Calculations on Ti4Al3 (I4/mmm) with GGA-PBEsol yield a theoretical band-gap energy of 0.00 eV.
Calculations on YSc4InN6 (Pm) with r²SCAN+D3(BJ) yield a theoretical band-gap energy of 0.93 eV.